Calculated properties

Si–Ge bond-breaking reaction in the etching of SiGe by aqueous OH⁻ with N(CH3)4⁺, modeled by the Si(OH)3-GeH3 cluster, 3 further explicit waters, etchant at 1 mol/L, its parts already together, associative path / LC-ωPBE-D3(BJ)/SMD//B3LYP-D4 (remark: this method missed its lab check) / free energy of the pre-reaction complex with respect to the isolated reactants at 25 °C: -18.9 kJ/mol / Gibbs free energy of the first transition state (Si-O bond formation) relative to the separated reactants at 25 °C: 38.7 kJ/mol / ΔG for forming the first intermediate, an adduct, from the separate reactants at 25 °C: 7.9 kJ/mol / Gibbs free energy of TS2 (Si–Ge bond cleavage) relative to the separated reactants at 25 °C: 17.6 kJ/mol / ΔG(separated reactants → Int2) at 25 °C, with the bond cleaved and a new substituent on the central atom: -34.5 kJ/mol / G_rel of the 3rd TS (H transfer, T = 25 °C, zero at separated reactants): -23.9 kJ/mol
hydroxylated α-cristobalite SiO2(101) (single silanols, 4.9 OH/nm²), band of the symmetric C-H stretch of CH3 bonded to two Al (one mode per cell) at the reacting site after the step O-SiMe3* + Al2Me6 → O-Al2Me5* + SiMe4 (earlier: SiMe3(NMe2) binds at O-H and loses NMe2 as HNMe2), 1.6 nm² cell / GGA-PBEsol (remark: the product may have lower forms) / mean bond distance of the stretching bonds: 1.106 Å
(0001)-oriented α-Al2O3 with its surface hydroxylated to 15.3 bridging OH per nm², N atom (in C12H29N3Ta; bonded to C and Ta) of the adsorbed product of the step O-H* + Ta(NtBu)(NEt2)3 → O-Ta(NtBu)(NEt2)2* + HNEt2, coverage 0.73 per nm² / r²SCAN ΔSCF on r²SCAN+rVV10 geometries (remark: not checked against measurements; the product may have lower forms) / core-level N 1s binding-energy shift (relative to N bonded to C and Ta in gaseous Ta(NtBu)(NEt2)3): -1.24 eV / initial-state part of the N 1s shift (relative to N bonded to C and Ta in gaseous Ta(NtBu)(NEt2)3): -0.50 eV / final-state (screening) part of the N 1s shift (relative to N bonded to C and Ta in gaseous Ta(NtBu)(NEt2)3): -0.74 eV
monoclinic HfO2, Al_Hf–Ti_Hf pair, charge 0, spin 1/2, about C1 symmetry, nucleus: Ti with 7 O at 1.89 to 2.31 Å, part of the defect, 2.24 Å from the atom with the most spin / DD-PBE0 on HSE06 geometries (remark: not checked against measurements; a lower, rearranged state exists) / ⁴⁷Ti quadrupolar coupling constant: 42.3 MHz
pentane-2,4-dionate on the Ir(100) surface, 1.19 nm² cell, acac: acetylacetonate / optB88-vdW//rev-vdW-DF2 (remark: not checked against measurements; at best metastable in rev-vdW-DF2; lies above a mixture of thinner and denser layers in rev-vdW-DF2) / ΔEf per adsorbate at θ = 4.2 nm⁻² (ref. CH4(g), H2O(g), H2(g)): 4.59 eV
(111) surface of germanium with every outermost atom terminated by a single hydrogen atom, etch step (*Ge)GeH2F + H2O(g) → *GeH + GeH2F(OH)(g) (H2O breaking the last Ge-Ge back bond), 1.25 nm² cell / RPBE//r²SCAN+rVV10 (remark: r2SCAN+rVV10 missed its lab check on barriers) / Ea (from the adsorbed state): 1.41 eV / ETS (relative to separated reactants): 1.47 eV / reverse barrier from the adsorbed products: 1.26 eV / overall barrier height (greatest energy of any state above any preceding one, desorption steps included): 1.47 eV
amorphous In-Ga oxide (In:Ga = 1:2), O atom (bonded to 1 In and 2 Ga; 3.71 Å from the defect) at interstitial H (charge +1; as a hydroxyl; nearest metals Ga at 2.4 Å, In at 2.8 Å, Ga at 2.8 Å, In at 3.0 Å and Ga at 3.1 Å) / HSE06 on r²SCAN geometries (remark: such values missed their lab check; a learned potential made the glass) / nuclear quadrupole coupling constant C_Q of ¹⁷O: 5.88 MHz
amorphous In-Ga mixed oxide with a molar In-to-Ga ratio of 1:5, In atom (bonded to 6 O; 3.48 Å from the defect) at interstitial H (charge +1; as a hydroxyl; nearest metals Ga at 2.4 Å, Ga at 2.5 Å, Ga at 2.7 Å, Ga at 2.7 Å and In at 3.5 Å) / HSE06 on r²SCAN geometries (remark: such values missed their lab check, which had only other elements; a learned potential made the glass; includes a lasting rearrangement of the glass) / indium-115 quadrupolar coupling C_Q: -183 MHz
clean (-111) facet of m-ZrO2, band of the symmetric Si-C stretch of CH3 bonded to Si (one mode per cell) at the reacting site after the step SiMe3(NMe2) → SiMe3* + NMe2*, 1.3 nm² cell / r²SCAN+rVV10 (remark: not checked against measurements; the product may have lower forms) / per-cell infrared absorption intensity for light polarized normal to the surface: 0.3 km/mol
C-type Y2O3, Ge_Y, on the Y site with 6 O neighbours at a mean 2.28 Å, net spin 0 μB at charge -1 and 1 μB at charge -2, in a metastable form at charge -1 / HSE06 / generalised configuration coordinate offset ΔQ between the -1 and -2 charge states: 5.91 amu^½ Å / maximum atomic displacement between charge states -1 and -2: 0.63 Å
the gas-phase protolysis Ru(C2H5)Cp(CO)2 + HBr → RuCpBr(CO)2 + C2H6 / transition-state theory with Eckart tunneling on PBE0-D3(BJ)//ωB97X-D3(BJ) (remark: the same calculation in ωB97M-V missed its lab check on rates) / log10(k∞/cm³ molecule⁻¹ s⁻¹) at 100 °C: -21.5 / log10(k∞/cm³ molecule⁻¹ s⁻¹) at 200 °C: -19.9 / log10(k∞/cm³ molecule⁻¹ s⁻¹) at 300 °C: -18.8 / log10(k∞/cm³ molecule⁻¹ s⁻¹) at 400 °C: -18.0
4H-SiC, As at the Si position complexed with vanadium at the Si position, on the hexagonal site of Si and the quasi-cubic site of Si, net spin 0 μB at charge +2 and 1 μB at charge +1 / r²SCAN + one-dimensional multiphonon theory with HSE06 coupling (remark: the pair isn't bound at some charges; other routes probably dominate; such values missed their lab check badly, and real capture can be far faster) / hole-capture cross section of the +1 charge state at room temperature, direct multiphonon process: 2.4e-20 cm²
elementary step CH2CHC* + * → CHCHC* + H* on Ni2Al3(10-11) with Al termination / harmonic transition-state theory on RPBE//rev-vdW-DF2 / log10 of the rate constant of the forward reaction in s⁻¹ at 200 °C: 3.0 / log10 of the rate constant of the forward reaction in s⁻¹ at 300 °C: 4.8 / log10 of the rate constant of the forward reaction in s⁻¹ at 400 °C: 6.1 / common logarithm of the rate constant of the back reaction in s⁻¹ per site, at 300 °C and unit coverages: 3.8
(111) surface of silicon with every outermost atom terminated by a single hydrogen atom, etch step (*Si)3Si• + C2F6(g) → (*Si)3SiF + CF3(CF2)(g) (the dangling bond taking F from C2F6), 1.15 nm² cell / r²SCAN+rVV10 / zero-point energy term ΔZPE in the reaction barrier from the adsorbed state: -0.07 eV / ZPE correction to the transition-state energy relative to the separated reactants: -0.06 eV / ZPE correction to the reactant adsorption energy: 0.01 eV / change in zero-point energy from isolated reactants to isolated products: -0.05 eV
Mo(110)/a-Al2O3/Mo(110) stack with 6.2 extra O atoms per nm², C on O's site (0.9 Å outside the electrode's outer plane; nearest its centre are C at 0.0 Å, Al at 1.9 Å and Mo at 2.0 Å) in a stack / PBEsol on r²SCAN geometries (remark: atoms' shifts narrowly missed their lab check; one small model of the interface; the stack has a lower, rebuilt form; includes a wider rearrangement of the stack; atoms move off their sites) / initial-state contribution to the defect-induced Al 2p binding-energy shift of an atom 1.9 Å from the defect's center: -0.99 eV / initial-state contribution to the defect-induced Mo 3d binding-energy shift ΔEB of an individual atom 2.0 Å from the defect center (algebraically lower of 2 distinct shifts at that distance): -0.27 eV / defect-induced Mo 3d core-level binding energy shift (initial-state approximation, single atom at 2.0 Å from the defect centre, higher-valued of 2 groups there): -0.20 eV / initial-state contribution to the defect-induced Mo 3d binding-energy shift ΔEB of an individual atom 2.3 Å from the defect center (algebraically lower of 2 distinct shifts at that distance): -0.39 eV / defect-induced Mo 3d core-level binding energy shift (initial-state approximation, single atom at 2.3 Å from the defect centre, higher-valued of 2 groups there): 0.18 eV / initial-state contribution to the defect-induced O 1s binding-energy shift ΔEB of an individual atom 3.0 Å from the defect center (algebraically lower of 2 distinct shifts at that distance): -0.21 eV
β-Ga2O3 (C2/m), Be_Ga–H_i pair, charge +1, spin 1/2, on the Ga site with 4 O at a mean 1.84 Å, about C1 symmetry, nucleus: Ga with 4 O at 1.83 to 1.87 Å, 3.23 Å from the atom with the most spin / DD-PBE0 on HSE06 geometries / ⁶⁹Ga quadrupole coupling constant: 21.0 MHz / Voronoi atomic spin population ρ: -0.003 electrons